| Formula | Space group | Method | Result |
|---|---|---|---|
| Ca2IrCu3Ge4 | P-4m2 | DFT (r2SCAN) | optical absorption per unit volume of a small spherical particle in water between 400 and 700 nm 26 μm²/μm³; optical absorption per unit volume of a small spherical particle in water between 700 and 1350 nm 3.8 μm²/μm³ |
| Bi12MnO20 | C2 | r²SCAN+U | mean Bader atomic volume of bismuth 19.9 Å³; mean Bader atomic volume of manganese 8.5 Å³; mean Bader atomic volume of oxygen 14.2 Å³ |
| Ru$_4$GaAl$_3$ | Pmmm | DFT (r2SCAN) | lightness in the CIE L*a*b* color space 61; a* 29; CIE 1976 b* coordinate -8; C* 30 |
| Sr$_2$Ir$_4$GaSi$_3$ | P$\bar{4}$m2 | DFT (r2SCAN) | optical absorption per unit volume of a small spherical particle in water between 400 and 700 nm 18 μm²/μm³; optical absorption per unit volume of a small spherical particle in water between 700 and 1350 nm 5.7 μm²/μm³ |
| Y$_9$Pt$_{13}$ | C2/m | DFT (r2SCAN) | density of electronic states at ε$_F$ 0.34 per eV per atom |
| YCu$_5$Al$_7$ | Imm2 | DFT (r2SCAN) | C$_{44}$ 78.9 GPa; C$_{55}$ 80.0 GPa; C$_{66}$ 79.6 GPa |
| LaY$_2$Ge$_4$ | Immm | DFT (r2SCAN) | V$_{zz}$ at the La nucleus 5.42 ×10²¹ V/m²; asymmetry parameter η of the La EFG tensor 0.76; La NQCC (absolute value) 27.0 MHz; maximum lanthanum nuclear quadrupole resonance (NQR) frequency 5.43 MHz; V$_{zz}$ at the Y nucleus 0.59 ×10²¹ V/m²; asymmetry parameter η of the Y EFG tensor 0.16 |
| C$_{26}$H$_{24}$Cl$_6$N$_2$O$_2$Pt | P$\bar{1}$ | r²SCAN+rVV10 shifted to the HSE06 gap | energy at which direct absorption first reaches 1 per micrometre 2.99 eV; calculated energy difference ΔE (absorption onset minus band gap) 0.16 eV; energy at which direct absorption first reaches 10 per micrometre 3.36 eV; α$_{direct}$ at λ = 589 nm 0.00 per μm; ideal solar cell efficiency for a 0.5 μm thick absorber with direct absorption only 4.7 % |